HSE06 on r²SCAN geometries predicts that an H atom (neighbours Ga at 1.69 Å (which has 4 O), Ga at 1.88 Å (4 O); nearest O at 2.39 and 2.42 Å) at an O vacancy holding one H (charge +1; as H on metal; the missing O was bonded to 4 Ga; nearest metals Ga at 1.9 Å, Ga at 2.1 Å, Ga at 2.5 Å, Ga at 2.7 Å and Ga at 3.0 Å) in amorphous In-Ga-O with In:Ga = 1:5 (remark: such values missed their lab check, which had only other elements; a learned potential made the glass; the structure isn't a minimum in HSE06; includes a lasting rearrangement of the glass) has a ²H NMR quadrupolar coupling parameter C_Q of 0.042 MHz and an asymmetry parameter η of the electric field gradient tensor of 0.89. LAK on r²SCAN geometries predicts that an H atom (neighbours Ga at 1.62 Å (which has 3 O), In at 2.02 Å (4 O); nearest O at 2.67 and 2.78 Å) at an O vacancy holding two H (charge +2; as one H on metal and a hydroxyl; the missing O was bonded to 2 In and 1 Ga; nearest metals Ga at 1.7 Å, In at 2.3 Å, In at 2.9 Å, In at 3.3 Å and Zn at 3.4 Å) in amorphous In-Ga-Zn-O (In:Ga:Zn = 3:1:1) (remark: such values missed their lab check, which had only other elements; a learned potential made the glass; includes a lasting rearrangement of the glass) has a ²H NMR quadrupolar coupling parameter C_Q of 0.071 MHz and an asymmetry parameter η of the electric field gradient tensor of 0.30.